Computed values

AsGaInSb in Pm, no. 6 ([100]–[010] shear strain: +3%) was studied in GGA-PBE, where its mean distance to the nearest neighbour equals 2.613 Å, its shortest distance from In to its first shell of neighbours equals 2.655 Å and its longest distance from In to its first shell of neighbours equals 2.827 Å.
Within r²SCAN, AlCW₂ in R-3m, no. 166 (fixed W₂CSi cell) is found to have a mean distance to the nearest neighbour of 2.267 Å and a mean distance from the Al site to its 12 nearest neighbours of 2.825 Å.
MoO₈TaV in Cm, no. 8 (-2.25% (010) biaxial strain, out-of-plane dimension fixed) was studied in GGA-PBEsol, where its mean distance to the nearest neighbour equals 1.784 Å, its shortest distance from Ta to its first shell of neighbours equals 1.858 Å and its longest distance from Ta to its first shell of neighbours equals 2.058 Å.
AlGaO₆Sc₂ in R3, no. 146 ([0001]–[1-100] shear strain: +1.5%) was studied in GGA-PBEsol, where its mean distance to the nearest neighbour equals 1.943 Å, its shortest distance from Ga to its first shell of neighbours equals 1.945 Å and its longest distance from Ga to its first shell of neighbours equals 2.100 Å.
Hf₃NbO₈ in C222, no. 21 (uniaxially strained by +2.4% along [100], zero transverse strain) was studied in GGA-PBEsol, where its mean distance to the nearest neighbour equals 2.060 Å, its shortest distance from Hf to its first shell of neighbours equals 2.065 Å and its longest distance from Hf to its first shell of neighbours equals 2.117 Å.
Within GGA-PBEsol, Fe₂NiPt in Pmmm, no. 47 (+1.6% (010) biaxial strain, out-of-plane dimension fixed) is found to have a mean distance to the nearest neighbour of 2.513 Å, a shortest distance from Pt to its first shell of neighbours of 2.615 Å and a longest distance from Pt to its first shell of neighbours of 2.651 Å.
Hg4SSe2Te in P3m1 (on the lattice of Cd4SSe2Te) was studied in GGA-PBEsol, where its mean distance to the nearest neighbour equals 2.616 Å and its mean distance from the Hg site to its 4 nearest neighbours equals 2.654 Å.
Within GGA-PBEsol, Ge₃Pb in P-6m2, no. 187 (fixed SnGe₃ cell) is found to have a mean distance to the nearest neighbour of 2.473 Å and a mean distance from the Pb site to its 4 nearest neighbours of 2.688 Å.
Within GGA-PBEsol, GeSi2C2Sn in P3m1 (+1.6% uniaxial strain along [11-20], other dimensions held) is found to have a mean distance to the nearest neighbour of 2.042 Å, a shortest distance from C to its first shell of neighbours of 1.867 Å and a longest distance from C to its first shell of neighbours of 2.177 Å.
PbRh in P6₃/mmc, no. 194 (fixed RhSn cell) was studied in GGA-PBE, where its mean distance to the nearest neighbour equals 2.701 Å and its mean distance from the Pb site to its 6 nearest neighbours equals 2.701 Å.
Within r²SCAN, TaO2 in P42/mnm (on the lattice of HfO2) is found to have a mean distance to the nearest neighbour of 2.046 Å and a mean distance from the Ta site to its 6 nearest neighbours of 2.094 Å.
Within GGA-PBE, Ni₂SbV in Fm-3m, no. 225 (fixed Ni₂MnSb cell) is found to have a mean distance to the nearest neighbour of 2.626 Å and a mean distance from the V site to its 8 nearest neighbours of 2.626 Å.
AlN in Fm-3m (+2% biaxial strain in the (111) plane, other dimensions held) was studied in GGA-PBEsol, where its mean distance to the nearest neighbour equals 2.049 Å, its shortest distance from Al to its first shell of neighbours equals 2.049 Å and its longest distance from Al to its first shell of neighbours equals 2.049 Å.
Within GGA-PBEsol, a sheet of InSbSeTe2 (on the lattice of BiSbSeTe2) is found to have a mean distance to the nearest neighbour of 2.888 Å, a height between the outermost atoms of 6.831 Å and a mean distance from the In site to its 6 nearest neighbours of 2.984 Å.
Within GGA-PBEsol, CuGa₅S₈ in P-42m, no. 111 (remark: doubtful) is found to have a mean distance to the nearest neighbour of 2.286 Å and a mean distance from the S site to its 3 nearest neighbours of 2.308 Å.
Within GGA-PBEsol, Ti4AlC2Sn in P-6m2 (+6.75% shear strain between [11-20] and [0001]) is found to have a mean distance to the nearest neighbour of 2.265 Å, a shortest distance from Sn to its first shell of neighbours of 2.842 Å and a longest distance from Sn to its first shell of neighbours of 3.092 Å.